Calculated properties

- cubic thallium boride (TlB6) (space group No. 221): DFT-r2SCAN total magnetic moment per atom 0.00 μ_B/atom